{"formula": "MgPb4Te3SSe", "sg": "Cm", "xc": "LC-ωPBE+SOC", "mixing energy relative to MgPb4S4Se and MgPb4Te4Se in the C2/m structure [meV per atom]": 7.247}